Compound	Method	Remark	ΔE_seg (reference: same defect in bulk RuAl, negative = segregation favored) [eV]
interstitial B diffusion along the Σ3 (111)[11̄0] symmetric tilt boundary of CsCl-type RuAl	DFT (r2SCAN)	not checked against measurements; some host atoms leave their sites in the lowest form	-0.12